Calculated properties

crystal, space group, method, result
Ni6SiAs, P4/mmm, DFT (r2SCAN), interband ε2 (3 eV) 9.7; interband ε2 (5 eV) 9.6
monoclinic Ba6In2P, "P2_1/c, No. 14", DFT (r2SCAN), "electrons per atom (filled shells, P 3p) 5.0; band centre from the Fermi level (filled shells, P 3p) -1.99 eV"
monoclinic C5H11MnNO6, "Cc, No. 9", r2SCAN+U+rVV10, bulk over shear modulus 2.89; longitudinal sound speed 4.66 km/s; transverse sound speed 2.27 km/s; mean sound speed 2.55 km/s; Debye temperature 362 K; minimum lattice thermal conductivity 1.2 W/(m K)
Tl2Cr2O7, P-1, r2SCAN shifted to the HSE06 gap, refractive index at 589 nm (at 33° from c) 2.28; refractive index at 589 nm (at 59° from b) 2.31; refractive index at 589 nm (at 33° from a) 2.49
orthorhombic Nb2CoB2, "Immm, No. 71", DFT (r2SCAN), states at the Fermi level per eV per atom of its element (Nb 4d) 0.49; states at the Fermi level per eV per atom of its element (Co 3d) 0.90; states at the Fermi level per eV per atom of its element (B 2p) 0.11
cubic ScPtCuAl, "F-43m, No. 216", DFT (r2SCAN), volume 15.4 Å³/atom
trigonal MgGeSe2, "P-3m1, No. 164", DFT (r2SCAN), mean Bader charge (Mg) 1.67 e; mean Bader charge (Ge) 0.75 e; mean Bader charge (Se) -1.21 e
monoclinic PdCuGa6, "C2/m, No. 12", DFT (r2SCAN), states at the Fermi level per eV per atom of its element (Pd 4d) 0.17; states at the Fermi level per eV per atom of its element (Cu 3d) 0.11; states at the Fermi level per eV per atom of its element (Ga 4s) 0.049; states at the Fermi level per eV per atom of its element (Ga 4p) 0.32
rhombohedral MgGa12Al6, "R-3, No. 148", DFT (r2SCAN), reflectance (450 nm) 93 %; reflectance (550 nm) 93 %; reflectance (633 nm) 93 %; reflectance (650 nm) 93 %
monoclinic AgSn2GeSe4, "P2/m, No. 10", DFT (r2SCAN), states at Fermi level with spin-orbit coupling 0.29 per eV per atom
monoclinic Na3UV2S6, "C2/m, No. 12", DFT (r2SCAN), "band centre from the valence band top (filled shells, S 3p) -3.39 eV"
Sc3Ni2In, P4/mmm, DFT (r2SCAN), states at the Fermi level 0.61 per eV per atom
monoclinic CH9Cl2N5, "P2_1/c, No. 14", r2SCAN+rVV10, mean Bader basin volume (C) 4.4 Å³; mean Bader basin volume (H) 2.8 Å³; mean Bader basin volume (N) 13.7 Å³; mean Bader basin volume (Cl) 33.0 Å³
LiEuP4O12, C2/c, r2SCAN shifted to the HSE06 gap, refractive index at 589 nm (along b) 1.58; refractive index at 589 nm (at 58° from a) 1.58; refractive index at 589 nm (at 22° from c) 1.63
monoclinic RhSiTe, "P2_1/c, No. 14", DFT (r2SCAN), bulk over shear modulus 1.59; longitudinal sound speed 5.58 km/s; transverse sound speed 3.26 km/s; mean sound speed 3.62 km/s; Debye temperature 402 K; minimum lattice thermal conductivity 0.94 W/(m K)
Zr3CN2, P-3m1, DFT (r2SCAN), interband ε2 (0.5 eV) 9.8; interband ε2 (0.75 eV) 3.6; interband ε2 (1 eV) 1.9; interband ε2 (1.25 eV) 1.3; interband ε2 (1.5 eV) 0.95; interband ε2 (2 eV) 1.4